First-principles data

formula  symmetry  theory  remark  result
Cs<sub>2</sub>MgGeS<sub>4</sub>  I-42m, tetragonal  DFT-PBEsol  without LO-TO splitting  ω<sub>max</sub>(Γ) 378 1/cm
VPt<sub>2</sub>Ge  I4/mmm, tetragonal  OFR2  not the ground state; doubtful: it includes the strain energy of another functional's geometry  formation enthalpy -0.36 eV atom⁻¹